r²SCAN predicts that PtInSn in P4/mbm has a shear modulus G of 43 GPa and a Young's modulus (Y) of 114 GPa. r²SCAN predicts that the (100) surface of Zr5Cu16Zn3 in P-43m has a WF of 4.46 eV. r²SCAN predicts that Zr4O11H6 in C2 has a ρ_calc of 4.37 g cm⁻³, a ΔE vs. competing phases of 33 meV atom⁻¹ and an energy of cohesion of 5.79 eV per atom. HSE gives Li3TlGa2O6 in Pc a computed Eg (direct) of 2.67 eV and a computed band gap including spin-orbit coupling of 2.68 eV. PBE0 predicts that Sr16Hf7PoO32 in P-1 (treated as non-magnetic) has a ρ_calc of 6.47 g cm⁻³. r²SCAN+rVV10 predicts that KF·4H2O in P21/c has a ρ_calc of 1.51 g cm⁻³, a ΔE vs. competing phases of 0 meV atom⁻¹ and an energy of cohesion of 3.62 eV per atom. Experimentally, KF·4H2O (P21/c) has a density of 1.45 g/cm³. r²SCAN gives the (221) surface of FeNi2Rh in P4/mmm a WF of 4.54 eV. r²SCAN predicts that LiBa7Ir8F48 in P1 (remark: the magnetic order is undecided) has a net magnetization of 0.14 Bohr magnetons per atom.